First-principles data

Crystal & Symmetry & Functional & Remark & Result \\
\hline
RaAlInBr$_6$ & R3 & rVV10 & - & elastic constant C$_{11}$ 14.83 GPa; elastic constant C$_{12}$ 7.44 GPa; elastic constant C$_{13}$ 5.65 GPa; elastic constant C$_{33}$ 19.58 GPa; elastic constant C$_{44}$ 3.49 GPa; maximum phonon frequency at Γ (simulation cell) 355.7 cm⁻¹ \\
Fe2RuIn3 & P4/mmm & r2SCAN meta-GGA & doubtful & elastic constant C$_{11}$ 144.8 GPa; elastic constant C$_{12}$ 109.2 GPa; elastic constant C$_{13}$ 91.38 GPa; elastic constant C$_{33}$ 182.7 GPa; elastic constant C$_{44}$ -44.29 GPa \\
Al$_2$NiSi & P6$_3$/mmc & MACE-MPA-0 (machine-learned potential) & doubtful: the cell is unstable against strain in DFT & elastic constant C$_{11}$ 115.0 GPa; elastic constant C$_{12}$ 174.6 GPa; elastic constant C$_{13}$ 61.11 GPa; elastic constant C$_{33}$ 172.2 GPa; elastic constant C$_{44}$ 10.82 GPa \\
CuBiO$_4$ & I-4 & DFT (PBEsol) & doubtful: the cell is unstable against strain in DFT & elastic constant C$_{11}$ 84.94 GPa; elastic constant C$_{12}$ -14.35 GPa; elastic constant C$_{13}$ 18.42 GPa; elastic constant C$_{33}$ 51.98 GPa; elastic constant C$_{44}$ -1.17 GPa \\
CuGa$_7$ & Fm-3m & PET-OMat-S (machine-learned potential) & - & elastic constant C$_{11}$ 58.61 GPa; elastic constant C$_{12}$ 59.45 GPa; elastic constant C$_{44}$ 3.62 GPa \\
La$_2$Ni$_3$Sn & P-6m2 & SevenNet-l3i5 (machine-learned potential) & - & elastic constant C$_{11}$ 98.80 GPa; elastic constant C$_{12}$ 102.6 GPa; elastic constant C$_{13}$ 68.18 GPa; elastic constant C$_{33}$ 90.59 GPa; elastic constant C$_{44}$ 15.25 GPa \\
AuIn & P4/nmm & DFT (PBEsol) & doubtful: the cell is unstable against strain in DFT & elastic constant C$_{11}$ 70.91 GPa; elastic constant C$_{12}$ 59.60 GPa; elastic constant C$_{13}$ 40.67 GPa; elastic constant C$_{33}$ 203.4 GPa; elastic constant C$_{44}$ -210.4 GPa \\
Pb$_2$ZnSe$_2$Te & P-3m1 & PET-MAD-S 1.6 (machine-learned potential) & - & elastic constant C$_{11}$ 54.84 GPa; elastic constant C$_{12}$ 59.70 GPa; elastic constant C$_{13}$ 40.78 GPa; elastic constant C$_{33}$ 90.01 GPa; elastic constant C$_{44}$ 22.97 GPa \\
Ag3AuSn2 & P-3m1 & PET-OMat-S (machine-learned potential) & - & elastic constant C$_{11}$ 81.93 GPa; elastic constant C$_{12}$ 71.18 GPa; elastic constant C$_{13}$ 58.63 GPa; elastic constant C$_{33}$ 71.59 GPa; elastic constant C$_{44}$ -5.67 GPa \\
Ag2SnGeCl6 & R3 & SevenNet-0 (machine-learned potential) & - & elastic constant C$_{11}$ 14.47 GPa; elastic constant C$_{12}$ 13.82 GPa; elastic constant C$_{13}$ 6.42 GPa; elastic constant C$_{33}$ 12.33 GPa; elastic constant C$_{44}$ 0.86 GPa \\
TiVPd2Si4 & P4/mmm & HSE06 hybrid DFT & - & elastic constant C$_{11}$ 190.4 GPa; elastic constant C$_{12}$ 169.3 GPa; elastic constant C$_{13}$ 147.8 GPa; elastic constant C$_{33}$ 217.8 GPa; elastic constant C$_{44}$ -23.23 GPa \\
ZrMo$_2$B$_2$ & I4/mmm & DFT (PBEsol) & doubtful: the cell is unstable against strain in DFT & elastic constant C$_{11}$ 289.1 GPa; elastic constant C$_{12}$ 335.5 GPa; elastic constant C$_{13}$ 123.5 GPa; elastic constant C$_{33}$ 488.2 GPa; elastic constant C$_{44}$ 149.7 GPa \\
KAlTe$_2$ & I-42d & PET-OMAD-S+D3(BJ) (machine-learned potential) & doubtful: it relaxed to a cell whose proportions differ from the given one's by over 8% & elastic constant C$_{11}$ 56.67 GPa; elastic constant C$_{12}$ 22.78 GPa; elastic constant C$_{13}$ 15.23 GPa; elastic constant C$_{33}$ 20.49 GPa; elastic constant C$_{44}$ 7.41 GPa \\
CaAl$_3$ & Fm-3m & DFT (PBEsol) & - & elastic constant C$_{11}$ 47.45 GPa; elastic constant C$_{12}$ 52.63 GPa; elastic constant C$_{44}$ 21.68 GPa \\
Re$_3$Sn & Pm-3n & HSE06 hybrid DFT & doubtful: the cell is unstable against strain in DFT & elastic constant C$_{11}$ 481.6 GPa; elastic constant C$_{12}$ 206.0 GPa; elastic constant C$_{44}$ -51.79 GPa \\
Ni$_2$STe & P-4m2 & PET-OMat-S (machine-learned potential) & doubtful: the cell is unstable against strain in DFT & elastic constant C$_{11}$ 124.2 GPa; elastic constant C$_{12}$ 80.74 GPa; elastic constant C$_{13}$ 83.28 GPa; elastic constant C$_{33}$ 85.77 GPa; elastic constant C$_{44}$ -11.23 GPa \\
LuNbO$_4$ & P4/nbm & DFT (PBEsol) & doubtful: the cell is unstable against strain in DFT & elastic constant C$_{11}$ 260.3 GPa; elastic constant C$_{12}$ 81.80 GPa; elastic constant C$_{13}$ 114.1 GPa; elastic constant C$_{33}$ 362.1 GPa; elastic constant C$_{44}$ -84.26 GPa \\
Ta$_2$Pd & I4/mmm & N12 & doubtful: the cell is unstable against strain in DFT & elastic constant C$_{11}$ 315.0 GPa; elastic constant C$_{12}$ 155.5 GPa; elastic constant C$_{13}$ 158.5 GPa; elastic constant C$_{33}$ 335.4 GPa; elastic constant C$_{44}$ 84.74 GPa \\
La2OS2 & P4/nmm & rVV10 & doubtful: the cell is unstable against strain in DFT & elastic constant C$_{11}$ 126.5 GPa; elastic constant C$_{12}$ 45.37 GPa; elastic constant C$_{13}$ 40.13 GPa; elastic constant C$_{33}$ 92.90 GPa; elastic constant C$_{44}$ -7.77 GPa \\
CdZn3GeO6 & R3m & DFT (PBEsol) & doubtful: the cell is unstable against strain in DFT & elastic constant C$_{11}$ 127.1 GPa; elastic constant C$_{12}$ 180.6 GPa; elastic constant C$_{13}$ 115.0 GPa; elastic constant C$_{33}$ 246.7 GPa; elastic constant C$_{44}$ 27.57 GPa \\
RbCs$_2$Bi & Fm-3m & PET-OMAD-S (machine-learned potential) & - & elastic constant C$_{11}$ 4.63 GPa; elastic constant C$_{12}$ 13.79 GPa; elastic constant C$_{44}$ 4.68 GPa \\
CaZnO$_2$ & P-4m2 & PET-OMAD-S (machine-learned potential) & doubtful: the cell is unstable against strain in DFT & elastic constant C$_{11}$ 170.6 GPa; elastic constant C$_{12}$ 178.9 GPa; elastic constant C$_{13}$ 71.59 GPa; elastic constant C$_{33}$ 56.98 GPa; elastic constant C$_{44}$ 21.22 GPa \\
Ti$_5$Ta & P-62m & r2SCAN meta-GGA & doubtful: the cell is unstable against strain in DFT & elastic constant C$_{11}$ 112.4 GPa; elastic constant C$_{12}$ 186.4 GPa; elastic constant C$_{13}$ 86.15 GPa; elastic constant C$_{33}$ 220.3 GPa; elastic constant C$_{44}$ 31.53 GPa \\
Rb$_2$MgSnSe$_4$ & I-4 & DFT (PBEsol) & doubtful: the cell is unstable against strain in DFT & elastic constant C$_{11}$ 51.16 GPa; elastic constant C$_{12}$ 18.97 GPa; elastic constant C$_{13}$ 14.06 GPa; elastic constant C$_{33}$ 18.77 GPa; elastic constant C$_{44}$ 8.09 GPa \\